DFT results

* gaseous BCl2(NMe3), name: dichloro(trimethylamine)boron: ωB97M-V//ωB97X-D3(BJ) (remark: not checked against measurements) IP_vert 6.19 eV, adiabatic ionization potential 5.02 eV, adiabatic electron affinity (AEA) with the anion as a loose complex of fragments 0.22 eV, vertical detachment energy of the anion (weakly bound fragments) 2.39 eV
* gaseous InMe(OH2), name: aqua(methyl)indium: PBE0-D3(BJ)//ωB97X-D3(BJ) (remark: not checked against measurements) IP_vert 7.00 eV, adiabatic ionization potential 6.68 eV, adiabatic electron affinity (AEA) with the anion as a loose complex of fragments 0.34 eV, vertical detachment energy of the anion (weakly bound fragments) 0.53 eV
* gaseous TaF3Cl2, name: dichlorotrifluorotantalum: r2SCAN-D4//ωB97X-D3(BJ) (remark: not checked against measurements) IP_vert 11.96 eV, adiabatic ionization potential 10.75 eV, vertical electron affinity 0.96 eV, EA_ad 1.69 eV, VDE of the anion 2.28 eV
* gaseous AlOBr, name: bromooxoaluminium: ωB97M-V//ωB97X-D3(BJ) (remark: not checked against measurements) IP_vert 9.98 eV, adiabatic ionization potential 9.70 eV, vertical electron affinity 0.99 eV, EA_ad 1.69 eV, VDE of the anion 2.56 eV
* gaseous IrOCl4, name: tetrachlorooxoiridium: ωB97M-V//ωB97X-D3(BJ) (remark: not checked against measurements; spin-contaminated; lacks the spin-orbit correction) IP_vert 10.64 eV
* gaseous TaO(OH)2, name: dihydroxooxotantalum: B2GP-PLYP-D3(BJ)//ωB97X-D3(BJ) (remark: not checked against measurements) IP_vert 8.18 eV, adiabatic ionization potential 7.69 eV, vertical electron affinity 1.03 eV, EA_ad 1.16 eV, VDE of the anion 1.26 eV
* gaseous RhMeCl2, name: dichloro(methyl)rhodium: CCSD(T)//ωB97X-D3(BJ) (remark: not checked against measurements; a ground state's spin is unsure) IP_vert 9.63 eV, adiabatic ionization potential 9.45 eV, vertical electron affinity 3.18 eV, EA_ad 3.33 eV
* gaseous GeH3Me, name: methylgermane: PBE0-D3(BJ)//ωB97X-D3(BJ) (remark: not checked against measurements) IP_vert 11.14 eV, adiabatic ionization potential (cation consists of loosely bound fragments) 9.62 eV
* gaseous Ru(O2CH)3, name: tris(formato)ruthenium: r2SCAN-D4//ωB97X-D3(BJ) (remark: not checked against measurements) IP_vert 8.70 eV, adiabatic ionization potential 8.54 eV, vertical electron affinity 1.74 eV, EA_ad 1.97 eV, VDE of the anion 2.21 eV
* gaseous Zn(CF3), name: (trifluoromethyl)zinc: ωB97M-V//ωB97X-D3(BJ) (remark: not checked against measurements) IP_vert 8.49 eV, adiabatic ionization potential 8.20 eV, vertical electron affinity 1.53 eV, EA_ad 1.79 eV, VDE of the anion 2.14 eV
* gaseous TaF4(NHtBu), name: (tert-butylamido)tetrafluorotantalum: PBE0-D3(BJ)//ωB97X-D3(BJ) (remark: not checked against measurements) IP_vert 9.90 eV, vertical electron affinity 0.39 eV, EA_ad 0.77 eV, VDE of the anion 1.50 eV
* gaseous Sb(OH)2, name: dihydroxoantimony: ωB97M-V//ωB97X-D3(BJ) (remark: not checked against measurements) IP_vert 7.91 eV, adiabatic ionization potential 7.41 eV, vertical electron affinity 0.79 eV, EA_ad 1.05 eV, VDE of the anion 1.25 eV
* gaseous ReBr4, name: rhenium tetrabromide: PBE0-D3(BJ)//ωB97X-D3(BJ) (remark: not checked against measurements) IP_vert 8.22 eV, adiabatic ionization potential 7.76 eV, vertical electron affinity 2.65 eV, EA_ad 3.41 eV, VDE of the anion 4.17 eV
* gaseous ZrCl(OH)2, name: chlorodihydroxozirconium: ωB97M-V//ωB97X-D3(BJ) (remark: not checked against measurements) IP_vert 7.07 eV, adiabatic ionization potential 6.87 eV, vertical electron affinity 0.45 eV, EA_ad 0.59 eV, VDE of the anion 1.08 eV
* gaseous IF4, name: iodine tetrafluoride: PBE0-D3(BJ)//ωB97X-D3(BJ) (remark: not checked against measurements) IP_vert 11.46 eV, adiabatic ionization potential 9.79 eV, vertical electron affinity 3.33 eV, EA_ad 4.65 eV, VDE of the anion 5.12 eV
* gaseous Au(CNMe), name: (methyl isocyanide)gold: ωB97M-V//ωB97X-D3(BJ) (remark: not checked against measurements) IP_vert 6.24 eV, adiabatic ionization potential 6.18 eV, adiabatic electron affinity (AEA) with the anion as a loose complex of fragments 1.57 eV